Simulation summary

reconstructed OH-terminated amorphous InGaZnO4 surface with 3.4 HF/nm² added, recoil ejection of ZnF from the surface, whole-group outward normal kick of ZnF (shared ligands counted), surface bonds 3 Zn-O + 1 F-Zn, Zn depth 1.29 Å below the highest atom, 1.16 nm² cell at 0 K; r²SCAN (remark: a learned potential made the glass); mean Bader charge of the Zn bonded to it (before the kick): 1.36 e